DFT results

* orthorhombic CuMnTeO₄F₂ in Pna2₁: r2SCAN+U magnetization M 0.4 Bohr magnetons per atom
* BaFeZnAs2 in P4/nmm: revTPSS magnetization M 0.0 Bohr magnetons per atom
* triclinic BiRh₃S₆ in P1̄: r2SCAN+rVV10 magnetization M 0.0 Bohr magnetons per atom
* SrI2 in P-3m1: r2SCAN+rVV10 magnetization M 0.0 Bohr magnetons per atom
* MgZnBeO3 in Pmn21: DFT-r2SCAN magnetization M 0.0 Bohr magnetons per atom
* tetragonal Fe₂AlSb in P4mm: r2SCAN+rVV10 (remark: the magnetic order is undecided) magnetization M 0.0 Bohr magnetons per atom
* monoclinic Ti₂NbO₅ in Pc: r2SCAN+U magnetization M 0.0 Bohr magnetons per atom
* FeCo5Al6As2 in Cm: DFT-r2SCAN magnetization M 0.0 Bohr magnetons per atom
* trigonal InZrSbO₆ in P3̄1c: r2SCAN+rVV10 magnetization M 0.0 Bohr magnetons per atom
* triclinic BaLaMnF₇ in P1̄: r2SCAN+U (remark: the magnetic order is undecided) magnetization M 0.0 Bohr magnetons per atom
* ScRhCu2 in P3: DFT-r2SCAN magnetization M 0.0 Bohr magnetons per atom
* trigonal Co₂Fe₄O₉ in P3̄c1: DFT-r2SCAN magnetization M 0.0 Bohr magnetons per atom
* monoclinic Ti₂SiS₅ in C2/m: r2SCAN+rVV10 (remark: the magnetic order is undecided) magnetization M 0.1 Bohr magnetons per atom
* tetragonal Cu₅Si₂ in P4̄2c: DFT-r2SCAN magnetization M 0.0 Bohr magnetons per atom
* tetragonal ScTi₂Mn in P4/nmm: DFT-r2SCAN (remark: the magnetic order is undecided) magnetization M 0.5 Bohr magnetons per atom
* tetragonal V₃Fe₂C₂ in I4/mmm: DFT-PBEsol (remark: the magnetic order is undecided) magnetization M 0.0 Bohr magnetons per atom